{"formula": "Ag6AsPO8", "sg": "R3", "case": "-1.5% biaxial strain in the (10-10) plane", "xc": "MS-PBEl", "computed smallest direct gap [eV]": 0.555}
{"formula": "Mg5Ir6Al", "sg": "Immm, orthorhombic", "xc": "DFT-PBEsol", "bulk modulus [GPa]": 167}
{"formula": "TaMoAsP", "sg": "Imm2, orthorhombic", "xc": "DFT-r2SCAN", "lattice constant a [Å]": 3.309, "lattice constant b [Å]": 3.374, "lattice constant c [Å]": 11.40, "density [g/cm³]": 9.987, "mean distance to the nearest neighbour [Å]": 2.506, "shortest distance from Ta to its first shell of neighbours [Å]": 2.525}
{"formula": "Mg3Cd2ZnS6", "sg": "P3m1, trigonal", "xc": "DFT-r2SCAN", "mean electron effective mass [electron masses]": 0.25}
{"formula": "SrSn2NiF8", "sg": "P2/m, monoclinic", "xc": "DFT-PBEsol", "net magnetic moment [μB per atom]": 0.2}
{"formula": "NbGeSi2O8", "sg": "Pm, monoclinic", "xc": "MACE-MPA-0 (machine-learned potential)", "shear modulus (Hill average) [GPa]": 139.4, "Young's modulus (Hill average) [GPa]": 348.2, "Poisson's ratio (Hill average)": 0.249, "longitudinal speed of sound in a polycrystal [km/s]": 9.079, "transverse speed of sound in a polycrystal [km/s]": 5.247, "elastic Debye temperature [K]": 817.1}
{"formula": "In2Al4N3As3", "sg": "Cm, monoclinic", "xc": "DFT-r2SCAN", "lattice constant a [Å]": 13.76, "lattice constant b [Å]": 3.627, "lattice constant c [Å]": 8.715, "density [g/cm³]": 4.791, "mean distance to the nearest neighbour [Å]": 2.117, "β of the conventional cell [°]": 105.6}
{"formula": "PtGe3Ni2Si3", "sg": "Amm2", "case": "at 12 GPa", "xc": "DFT (LDA)", "remark": "doubtful", "density of states within about 0.2 eV of the Fermi level [states/eV per atom]": 0.368}
{"formula": "Zn2N", "sg": "P4_2/mnm, tetragonal", "xc": "DFT-r2SCAN", "density [g/cm³]": 6.348, "mean distance to the nearest neighbour [Å]": 2.047, "lattice constant a [Å]": 4.906, "lattice constant c [Å]": 3.147, "mean distance from the Zn site to its 3 nearest neighbours [Å]": 2.096}
{"formula": "MgCd2Te3", "sg": "P3m1", "xc": "HSE06@PBE", "computed smallest direct gap [eV]": 1.859}
{"formula": "La2Fe2SiGe3", "sg": "Pm, monoclinic", "xc": "HISS", "computed band gap [eV]": 0.0}
{"formula": "octafluoronaphthalene (C10F8)", "xc": "r2SCAN+D3(BJ)", "remark": "doubtful", "mean electron effective mass [electron masses]": 7.22}